Simulation summary

When the decomposition of *CCC to *C2 and *C over IrSi(011) with Si termination (axis convention b < a < c) is calculated with harmonic transition-state theory on rev-vdW-DF2 (remark: this method missed its lab check on barriers), the log10 of the forward rate coefficient in s⁻¹ at 200 °C is -5.0, the log10 of the forward rate coefficient in s⁻¹ at 300 °C is -1.8, the log10 of the forward rate coefficient in s⁻¹ at 400 °C is 0.5 and the log10 kb (s⁻¹ per site, unit coverages) at 300 °C is 5.9.
When the reaction HN(CH3)2* → N(CH3)2* + H* on Ni/Si-terminated NiSi(111) is calculated with RPBE//rev-vdW-DF2, the transition-state energy relative to the adsorbed reactant is 0.86 eV and the saddle-point energy with respect to the gaseous reactant is 0.14 eV.
We ran DFT (r2SCAN) on an O atom (bonded to 1 In and 2 Ga; 2.60 Å from the defect) at interstitial H (charge -1; as a hydroxyl; nearest metals In at 2.4 Å, Zn at 2.5 Å, Ga at 2.6 Å, Zn at 2.9 Å and In at 3.0 Å) in amorphous InGaZnO4 (remark: not checked against measurements; a learned potential made the glass; the structure isn't a minimum in HSE06; it may ionize in a larger cell; metals trap two of the electrons, and in HSE06 such forms are almost never as stable as charge +1; without the cell's charged background, about 0.2 eV higher per unit of positive charge; with the core hole its sign may differ) and found that its O 1s BE shift (initial state only) vs. mean O BE of the defect-free film is -0.11 eV and its initial-state O 1s core-level shift (CLS) from the same atom's binding energy in the pristine structure is -0.11 eV.
We ran RPBE//rev-vdW-DF2 on the reaction Al(dmap)(CH3)2* → Al(dmap)(CH3)* + CH3* on Cu(111) (dmap: 1-dimethylamino-2-propoxide) (remark: this method puts whole depositions too far uphill) and found that its ΔE of reaction with adsorbates at infinite separation is 0.33 eV.
When a Mn atom occupying a Hf lattice site in baddeleyite-type hafnium(IV) oxide (charge -1, spin 2, about C1 symmetry, nucleus: Hf with 7 O at 2.04 to 2.25 Å, 3.1 Å from the atom with the most spin) is calculated with DD-PBE0 on HSE06 geometries, the site spin magnetisation (Voronoi-cell integration) is 0.003 electrons.
When the gas-phase dissociative electron attachment e⁻ + GaH2(OH) → GaH2 + OH⁻ is calculated with ωB97M-V//ωB97X-D3(BJ) (remark: not checked against measurements), the 0 K thermochemical limit for the reaction is 2.85 eV.
We ran hybrid DFT (HSE06) on a lateral Se divacancy within one Se sublayer of suspended monolayer InSe (remark: such values missed their lab check) and found that its acceptor ionization energy (0/−) is 1.75 eV, its E_CBM - E(0/−) is 0.52 eV, its CTL (0/-1) w.r.t. vacuum is -4.69 eV, its E(−/2−) - E_VBM is 2.55 eV, its E_CBM - E(−/2−) is -0.29 eV and its CTL (-1/-2) w.r.t. vacuum is -3.88 eV.
When a surface Ru atom (bonded to 6 Al and 4 Ru, and to F and Ta of the adsorbate; 0.1 Å above the adsorbate-free surface's top heavy atom; one of 2 alike) beside intact adsorbed TaF5 on bare RuAl (110) substrate (coverage 1.00 per nm²) is calculated with RPBE ΔSCF on r2SCAN+rVV10 geometries (remark: its lab check passed, but had no case like this; its calibration, in a metal, may not carry over), the binding energy of the Ru 3d5/2 photoemission line (zero at the Fermi level, calibrated using one measured line) is 278.87 eV.
We ran harmonic transition-state theory on rev-vdW-DF2 on the reaction SiH2Cl* → SiHCl* + H* on Si-terminated Mo3Si(110) (remark: this method missed its lab check on barriers) and found that its log10 of the forward rate coefficient in s⁻¹ at 200 °C is 12.1, its log10 of the forward rate coefficient in s⁻¹ at 300 °C is 12.3, its log10 of the forward rate coefficient in s⁻¹ at 400 °C is 12.5 and its log10 kb (s⁻¹ per site, unit coverages) at 300 °C is 13.1.
We ran r2SCAN+rVV10 on the reaction C=C + H2O → C(OH)-CH of one molecule with one C=C bond in hydrogen-containing amorphous carbon (36 at.% H, cell formula C96H54) (at one 1.34 Å bond picked for a low transition state, with the attacked C bonded to 3 C, and the double bond's other C to 1 H and 2 C at angles of 116° and 128° to the bond) (remark: the glass is a bond-switching model) and found that its zero-point shift in the energy of the molecular precursor state at the bond (free gas and empty glass as reference) is 0.08 eV, its zero-point vibrational energy (ZPVE) correction to the saddle-point energy relative to the free molecule and the gas-free glass is -0.06 eV and its zero-point contribution to the energy of reaction (referenced to the isolated molecule and pristine glass) is 0.16 eV.
When a Zn atom (bonded to 4 O; 2.93 Å from the defect) at an O vacancy holding one H (charge +1; as H on metal; the missing O was bonded to 4 Zn; nearest metals Zn at 1.9 Å, Zn at 2.1 Å, Zn at 2.4 Å, Zn at 2.8 Å and Zn at 2.9 Å) in a-InGaZnO (In:Ga:Zn = 1:1:4) is calculated with DFT (r2SCAN) (remark: not checked against measurements; a learned potential made the glass; without the cell's charged background, about 0.2 eV higher per unit of positive charge; with the core hole its sign may differ), the Zn 1s BE shift (initial state only) vs. mean Zn BE of the defect-free film is 0.49 eV and the initial-state Zn 1s core-level shift (CLS) from the same atom's binding energy in the pristine structure is 0.47 eV.
We ran LAK + Boltzmann transport with a constant mean free path on Al2YSi2 [P-3m1] (r2SCAN structure) (remark: the same calculation in r2SCAN missed its lab check; so anisotropic that a polycrystal's value can lie far from the mean) and found that its effective carrier density derived from the magnitude of the averaged Hall coefficient at 295 K is 1.07 ×10²² cm⁻³ and its Hall mobility μH at 295 K per nanometer of mean free path is 3.30 cm²/(V s).